Computed values

Crystal & Symmetry & System & Method & Remark & Result \\
\hline
CoSi$_2$ & Fm$\bar{3}$m & Sn diffusion via vacancies, on Si's site, paired with a vacancy of Si, rich limits set by the pure elements or spontaneous vacancies, ignoring other compounds & r²SCAN & this method missed its lab check; a structure wasn't relaxed in its final electronic state; diffusion in real samples may be far faster & activation energy for diffusion including vacancy formation in the cobalt-rich limit 2.99 eV; activation energy for diffusion including vacancy formation in the silicon-rich limit 3.60 eV \\
gas-phase electron-impact dissociative ionization e + SiCl$_2$(PH$_3$) → SiCl(PH$_3$)⁺ + Cl + 2e & - & - & PBE0-D3(BJ)//ωB97X-D3(BJ) & not checked against measurements & thermodynamic energy threshold E$_{thr}$ at 0 K 10.80 eV \\
wurtzite ZnO(0001), hydroxylated at 5.6 bridging OH per nm², with Cl substituted for 0.9 OH per nm² & - & 1.08 nm² cell & rev-vdW-DF2//r2SCAN+rVV10 & a rebuilt layer, which a real surface needn't reach; the polar slab has an unscreened field & ΔE$_{vac}$ vs. the unmodified surface (referenced to the potential deep in the slab) 0.70 eV \\
gas-phase reaction [IrCl(CO)2]2 → 2 IrCl(CO)2 & - & - & a collision-limit estimate on ωB97M-V//PBE0-D3(BJ) & not checked against measurements & log10 of an upper bound on the high-pressure rate constant in s⁻¹ at 200 °C -6.2; log10 of an upper bound on the high-pressure rate constant in s⁻¹ at 300 °C -1.6; log10 of an upper bound on the high-pressure rate constant in s⁻¹ at 400 °C 1.6 \\